Li4PCl in No. 166, under biaxial strain of -4.5% in the (0001) plane
functional: GLLB-SC
computed direct gap E_g,dir: 2.513 eV